α-cristobalite SiO2(101) surface with 4.9 single silanol groups per nm², band of the torsion of OH bonded to Si (one mode per cell) at the reacting site before the step O-HfCl3* + tBuOH → O-HfCl2(OtBu)* + HCl (earlier: HfCl4 binds at O-H and loses Cl as HCl), lateral cell size 1.6 nm²
functional: r²SCAN+rVV10
remark: not checked against measurements
IR intensity per cell from the dynamic dipole normal to the surface: 3.4 km/mol